amorphous oxide with a metal composition of In:Ga:Zn = 3:1:2, O atom (neighbours Ga at 1.88 Å (which has 4 O), Zn at 1.94 Å (4 O), In at 2.13 Å (5 O), In at 2.39 Å (6 O)), sample 5, generated by quenching, no defect introduced, smeared by 1 eV, energy axis anchored to the peak position measured for ZnO by r²SCAN with a full core hole (remark: such values missed their lab check; a learned potential made the glass) => onset of the O K-edge absorption (where the cross-section reaches 0.25 Mb) 532.36 eV, centroid of the O K-edge absorption (over 528 to 548 eV) 538.78 eV, peak energy of the O K-edge absorption (1st of 2 peaks) 534.8 eV, peak energy of the O K-edge absorption (2nd of 2 peaks) 537.9 eV
the gas-phase dissociative electron attachment e⁻ + AsMe2(OSiMe3) → AsMe2 + OSiMe3⁻ by r²SCAN-D4//ωB97X-D3(BJ) (remark: not checked against measurements) => thermochemical threshold energy at 0 K 0.76 eV